MgZn4Se2Te3 (space group I-4m2), -2.4% uniaxial strain along [001]; DFT-HSE06; volume 27 Å³ per atom
BeS (space group Fm-3m); HISS (remark: doubtful: it includes the strain energy of another functional's geometry); energy relative to the wurtzite structure 649.8 meV/atom
Ir$_2$BaAs$_2$ (space group #139); BLYP; density of states within about 0.4 eV of the Fermi level 0.502 states/eV per atom
Zr$_2$CN (space group #51); DFT-r2SCAN; lattice constant a 5.484 Å; lattice constant b 3.255 Å; lattice constant c 5.622 Å; density 6.899 g/cm³; mean distance to the nearest neighbour 2.319 Å